Computed values

Ag2PdBr6 [R-3] / HSEsol / formation energy: -0.39 eV/atom